First-principles data

When monoclinic Ba$_6$Ge$_2$NH [P2$_1$/c] is calculated with r²SCAN+rVV10, the energy above hull (E$_{hull}$) is 0.0 meV atom⁻¹, the crystal binding energy relative to isolated atoms is 3.57 eV per atom and the theoretical density is 5.10 g/cm^3. We ran r2SCAN meta-GGA on triclinic LuWO$_4$Cl [P$\bar{1}$] and found that its lutetium 5d occupation number per atom is 1.1, its occupied Lu 5d band center relative to the valence band maximum is -3.21 eV, its lutetium 4f occupation number per atom is 14, its occupied Lu 4f band center relative to the valence band maximum is -2.40 eV, its tungsten 5d occupation number per atom is 3.1 and its occupied W 5d band center relative to the valence band maximum is -4.49 eV. We ran r2SCAN meta-GGA on orthorhombic ordered Pd$_2$Sb$_{0.5}$As$_{0.5}$ [Cmc2$_1$] and found that its average QTAIM charge of Pd is -0.16 e, its average QTAIM charge of Sb is 0.54 e and its average QTAIM charge of As is 0.09 e. We ran HSE06 hybrid DFT on monoclinic C$_{12}$H$_{18}$Au$_2$CuN$_6$ [P2$_1$] and found that its maximum magnitude of the atomic-sphere moment μ(Cu) is 0.70 μB. When orthorhombic Sc$_6$Ni$_5$Ru [Cmmm] is calculated with r2SCAN meta-GGA (remark: metallic, and in good metals electrons carry most of the heat), the K/μ is 2.54, the longitudinal sound velocity v$_L$ is 5.64 km s⁻¹, the v$_t$ is 2.87 km s⁻¹, the average sound velocity is 3.21 km s⁻¹, the Debye temperature is 382 K and the minimum phonon thermal conductivity is 1.0 W/m-K. When triclinic PbBi$_6$O$_4$(PO$_4$)$_4$ [P$\bar{1}$] is calculated with r2SCAN meta-GGA, the minimum P–O interatomic distance is 1.54 angstrom, the minimum Bi–O interatomic distance is 2.12 angstrom and the minimum Pb–O interatomic distance is 2.56 angstrom. When orthorhombic YPdAg$_2$ [Cmcm] is calculated with r2SCAN meta-GGA, the ΔE$_f$ is -0.43 eV per atom. When IrCl4F6 [P2_1/c] is calculated with r²SCAN+rVV10, the K/μ is 2.31, the longitudinal sound velocity v$_L$ is 2.31 km s⁻¹, the v$_t$ is 1.21 km s⁻¹, the average sound velocity is 1.35 km s⁻¹, the Debye temperature is 153 K and the minimum phonon thermal conductivity is 0.38 W/m-K.